With optB88-vdW//r2SCAN+rVV10, we obtain for the reaction RuCpEt(CO)2 → Ru(C5H5)Et(CO)* + CO (RuCpEt(CO)2 = dicarbonyl(cyclopentadienyl)(ethyl)ruthenium) at a full inhibitor layer of acetic acid (bound by AcOH + NH2* → C2H3O2* + NH3; 4.3 per nm²), less one molecule per cell, on a-Si3N4 with 4.3 NH2/nm² and 4.3 NH/nm² (1.16 nm² cell) (remark: not checked against measurements; its edge-sharing tetrahedra may be unusually reactive; one patch of a glass that a learned potential made; the separated products may be too high; the slab has a lower form) a net reaction energy with reactants and products at infinite separation of 1.03 eV.
With rev-vdW-DF2, we obtain for the reaction NH2NH* → NH2N* + H* on W(110) (remark: not checked against measurements) a reaction energy E_rxn, non-interacting separate adsorbates of -0.66 eV.
Calculations on O2* → 2 O* on Cp-precovered Ru(0001) (1.9 Cp/nm²) (1.59 nm² cell) with optB88-vdW//rev-vdW-DF2 (remark: not checked against measurements; an adsorbed state may be short-lived) yield a reaction energy E_rxn, non-interacting separate adsorbates of -3.59 eV.
Calculations on the reaction CH3* + H* → CH4(g) (recombinative desorption) at an adatom and the nearest rest atom (N-CH3 and Ga-H) on (0001)-oriented GaN with a surface that is 2×2 reconstructed with N adatoms and otherwise covered by adsorbed hydrogen (1.05 nm² cell) with rev-vdW-DF2//r2SCAN+rVV10 (remark: not checked against measurements) yield a reaction energy including product desorption of 1.83 eV, an energy of reaction to the adsorbed products (desorption not included) of 1.56 eV and an E_des of the gaseous product of 0.28 eV.
With r2SCAN+rVV10, we obtain for the reaction SiMe3(NMe2) → C5H14NSi* + H* (by C-H scission, on the surface's metal atoms; SiMe3(NMe2) = (dimethylamino)trimethylsilane) on bare tetragonal W2N(001), of the β-Mo2N type (1.46 nm² cell) (remark: not checked against measurements; the slab has a lower form) an energy change from isolated reactants to adsorbed products, surface annealed of -3.00 eV.
With rev-vdW-DF2, we obtain for CH3NH_ads → CH2NH_ads + H_ads on silicon-terminated TaSi2(10-12) (remark: not checked against measurements; the surface itself rearranges) a reaction energy E_rxn, non-interacting separate adsorbates of 0.39 eV.
With optB88-vdW//r2SCAN+rVV10, we obtain for the reaction Ru(tmm)(CO)3 → Ru(tmm)(CO)3* (between the inhibitors; Ru(tmm)(CO)3 = tricarbonyl(trimethylenemethane)ruthenium) at a full inhibitor layer of ethanol (bound by EtOH → C2H5O* + ½ H2; 5.9 per nm²), less one molecule per cell, on Mo (110), bare (1.54 nm² cell) (remark: not checked against measurements; the inhibitors move aside, over an unknown barrier; the reference layer relaxed to a lower form) a reaction energy with the products still adsorbed, referenced to the separated reactants of -3.19 eV.
Calculations on the reaction SiH4(g) → SiH3* + H* (dissociative adsorption) at the two atoms of one dimer (bare As and bare As) on clean GaAs(001) with the c(4×4)β reconstruction (the dimer is the middle one of its block, 1.28 nm² cell) with r2SCAN+rVV10 (remark: not checked against measurements; other bonds change too) yield a reaction energy relative to the separated reactants of 0.67 eV.
Calculations on the reaction [C2H3O2]* + Mo(C6H6)2 → [C2H3O2]Mo(C6H6)* + C6H6 at a full inhibitor layer of acetic acid (bound by AcOH + OH* → C2H3O2* + H2O; 3.4 per nm²), less one molecule per cell, on amorphous SiO2 with 4.1 OH/nm² (1.45 nm² cell) with HSE06-D3(BJ)//r2SCAN+rVV10 (remark: not checked against measurements; a structure isn't fully relaxed; one patch of a glass that a learned potential made; the slab has a lower form) yield a net reaction energy with reactants and products at infinite separation of 1.51 eV.
Calculations on the reaction CCHCHC(CH)CHC* + O* → CCHCHC(C)CHC* + OH* on Rh(111) with optB88-vdW//rev-vdW-DF2 (remark: not checked against measurements) yield a reaction energy E_rxn, non-interacting separate adsorbates of 0.10 eV.
Calculations on CH2N(a) → CH2(a) + N(a) on the Co(0001) facet with rev-vdW-DF2 (remark: not checked against measurements) yield a reaction energy E_rxn, non-interacting separate adsorbates of 0.14 eV.
With HSE06-D3(BJ)//r2SCAN+rVV10, we obtain for the reaction HfCp2Cl2 → HfC10H10Cl* + Cl* (HfCp2Cl2 = dichlorobis(cyclopentadienyl)hafnium) on amorphous Ta2O5 with 4.7 OH per nm² (1.27 nm² cell) (remark: not checked against measurements; one patch of a glass that a learned potential made; other bonds change too; the slab has a lower form) a reaction energy with the products still adsorbed, referenced to the separated reactants of -1.94 eV.